Within GGA-PBE, GaAlP2 (gallium aluminum phosphide) in P-4m2, tetragonal (+1.5% biaxial strain in the (001) plane) is found to have a strain-induced change in total energy of 3.666 meV per atom and a mean in-plane stress σ_∥ (positive = tensile) of 1.882 GPa.